## aqueous equilibrium [Hf(H2O)8]⁴⁺ + Cl⁻ ⇌ [HfCl(H2O)7]³⁺ + H2O
ωB97M-V/SMD//B3LYP-D4 with 12 explicit outer waters plus a DLPNO-CCSD(T) correction found without them results
remark: the same calculation in ωB97M-V/SMD missed its lab check; the method's mean absolute error on like measurements is 2.3 log units
log₁₀ K_bind (25 °C): -4.0